{"formula": "Eu5Sn3H", "sg": "I4/mcm", "case": "(101) face, terminated by half a plane of Eu over half a plane of SnH, half a plane of Eu, Sn and Eu", "xc": "DFT (r2SCAN)", "atom-projected moment m of the Eu atoms closest to the surface [Bohr magnetons]": 6.64}
{"formula": "ordered CuAlSe1.5S0.5", "sg": "C2", "case": "Va_Al", "xc": "hybrid DFT (HSE06)", "E(−/2−) - E_VBM [eV]": 0.96, "E_CBM - E(−/2−) [eV]": 1.50, "E(2−/3−) - E_VBM [eV]": 1.40, "E_CBM - E(2−/3−) [eV]": 1.06}
{"formula": "Hf2RuPdBi2", "sg": "I-42d", "case": "Va_Hf, in the growth environment that most promotes this defect", "xc": "r2SCAN with HSE06 band edges", "remark": "further charges may be stable", "ΔEf(q = +2) with the Fermi energy at the VBM [eV]": 3.49, "ΔEf(q = +1) with the Fermi energy at the VBM [eV]": 3.18, "ΔEf(q = 0) with the Fermi energy at the VBM [eV]": 2.70, "ΔEf(q = -1) with the Fermi energy at the VBM [eV]": 2.79, "ΔEf(q = -2) with the Fermi energy at the VBM [eV]": 3.01, "ΔEf(q = -3) with the Fermi energy at the VBM [eV]": 3.35}
{"formula": "CsBrF", "sg": "I4/mmm", "case": "(001) surface, ending in F over Cs, from the bulk band edges", "xc": "hybrid DFT (HSE06)", "electron affinity (EA) [eV]": 2.30}
{"formula": "4H-SiC", "case": "Sc_Si-Va_Si", "xc": "hybrid DFT (HSE06)", "remark": "Sc_Si–v_Si(-3) can rearrange into a lower defect; Sc_Si–v_Si can rearrange into a lower defect; v_Si can rearrange into a lower defect", "complex binding energy (> 0 is attractive) for Sc_Si′ + Va_Si′′ ⇌ (Sc_Si–Va_Si)′′′ [eV]": -0.63}
{"formula": "AgGa0.75In0.25Se2", "sg": "I-42d", "case": "statistically disordered mixed crystal", "xc": "r2SCAN+rVV10", "average volume per atom [Å^3/atom]": 25.2}
{"formula": "La2ScAlO6", "sg": "P21/c", "case": "Sc on La's site", "xc": "DD-RSH-CAM", "E(2+/0) - E_VBM [eV]": 1.57, "E_CBM - E(2+/0) [eV]": 5.37, "E(0/−) - E_VBM [eV]": 6.16, "E_CBM - E(0/−) [eV]": 0.78}
{"formula": "alpha-quartz SiO2", "sg": "P3221", "case": "Mg on Si's site next to Mg on Si's site", "xc": "DFT (r2SCAN)", "remark": "Mg_Si–Mg_Si(-3) may not be converged; Mg_Si–Mg_Si can rearrange into a lower defect", "E(2−/3−) - E_VBM [eV]": 3.78}
{"formula": "Ga2O3", "case": "Ar migration by the interstitial mechanism, β-phase, charge 0", "xc": "RPA+ on r2SCAN's orbitals", "remark": "this method missed its lab check", "migration energy along the [0 1 0] direction [eV]": 0.33}
{"formula": "C8H40N4O16P4", "sg": "P2_1/c", "case": "(010) face, terminated by H over H, CH (out of CH3), O (out of PO), H (out of H2N), O, HN (out of H2N), P (out of PO), 2 H (out of CH3), CHO and O, from the bulk band edges", "xc": "r2SCAN+rVV10", "electron affinity (EA) [eV]": 0.00}
{"formula": "Ba2P2S6", "sg": "P21/c", "case": "S vacancy, site 4e at 0.31 0.53 0.25, in the growth that favours it most", "xc": "r2SCAN+rVV10 with HSE06 band edges", "remark": "further charges may be stable", "formation energy ΔEf with the Fermi level at the center of the bandgap [eV]": 0.58}
{"formula": "Cu3POSe3", "sg": "Cm", "case": "(010) face, terminated by Cu over Se", "xc": "DFT (r2SCAN)", "E_vac − EF [eV]": 5.51}
{"formula": "orthorhombic perovskite CaZrO3", "case": "N_O, Wyckoff position 8d at (0.2, 0.56, 0.7)", "xc": "hybrid DFT (HSE06)", "ZPL energy for electron capture by the 0 charge state [eV]": 3.48, "structural relaxation energy after a defect of charge 0 captures an electron [eV]": 1.24, "average phonon energy for electron capture in charge state 0 [meV]": 57, "Huang–Rhys factor S (lower bound, electron capture, q = 0)": 21.8, "classical energy barrier to non-radiative electron capture by the defect in charge state 0 [eV]": 1.02, "photoluminescence peak energy for radiative recombination of a conduction-band electron with the defect in charge state 0 [eV]": 2.24}
{"formula": "Sc2GeS4", "sg": "Pnma", "case": "(001) surface, ending in Ge over S and S", "xc": "DFT (r2SCAN)", "half the trace of the surface stress tensor (tensile positive) [N/m]": 0.3}
{"formula": "SrAu2SnS4", "sg": "I222", "case": "(101) face, terminated by half a plane of Au over S", "xc": "r2SCAN+rVV10", "half the trace of the surface stress tensor (tensile positive) [N/m]": -1.3}
{"formula": "HgCd2Se2S", "sg": "Cmc2_1", "case": "N_S, in the growth environment that most promotes this defect", "xc": "r2SCAN+rVV10 with HSE06 band edges", "formation energy ΔEf with the Fermi level at the center of the bandgap [eV]": 3.78}
{"formula": "BaAl2Te4", "sg": "P4/nbm", "case": "(110) face, terminated by half a plane of Ba over Te, from the bulk band edges", "xc": "hybrid DFT (HSE06)", "electron affinity (EA) [eV]": 1.98}
{"formula": "gamma-TeO2", "sg": "P212121", "case": "(001) surface, ending in O over Te, from the bulk band edges", "xc": "DFT (r2SCAN)", "electron affinity (EA) [eV]": 2.21}
{"formula": "LaSb5O12", "sg": "R-3m", "case": "Cl_O, Wyckoff site 18h, x = 0.13, y = 0.87, z = 0.72", "xc": "hybrid DFT (HSE06)", "E(+/−) - E_VBM [eV]": 3.50, "E_CBM - E(+/−) [eV]": 1.20}
{"formula": "V5B6", "sg": "Cmmm", "case": "(010) face, terminated by V over B and B", "xc": "DFT (r2SCAN)", "averaged surface energy E_surf [J/m^2]": 3.94, "average of the principal surface stresses (mean of both faces, tension positive) [N/m]": 2.2}
{"formula": "Co7NiSi16", "sg": "Fm-3m", "case": "dilute Cu solute", "xc": "DFT (r2SCAN)", "remark": "it replaces Ni; with a chemical potential of -1.46 eV for the replaced atom", "enthalpy of solution from the pure element [eV]": -0.10}
{"formula": "CsDyCdTe3", "sg": "Cmcm", "case": "(021) face, terminated by half a plane of Dy over Te, from the bulk band edges", "xc": "r2SCAN+rVV10", "remark": "4f levels left out", "electron affinity (EA) [eV]": 2.23}
{"formula": "Ca3AsBr3", "sg": "Pm-3m", "case": "(310) surface, ending in CaAs (out of CaAsBr) over half a plane of Ca2Br2, CaAs (out of CaAsBr) and Ca2Br2 and, on the other side, ending in Br (out of CaAsBr) over half a plane of Ca2Br2, Br (out of CaAsBr) and Ca2Br2", "xc": "r2SCAN+rVV10", "averaged surface energy E_surf [J/m^2]": 0.58, "offset of occupied surface levels above the VB edge [eV]": 0.53, "average of the principal surface stresses (mean of both faces, tension positive) [N/m]": 0.5}
{"formula": "orthorhombic Zr2WO4(PO4)2", "case": "Al_Zr, in the growth environment that most promotes this defect", "xc": "r2SCAN with HSE06 band edges", "remark": "further charges may be stable", "formation energy ΔEf with the Fermi level at the center of the bandgap [eV]": 1.19}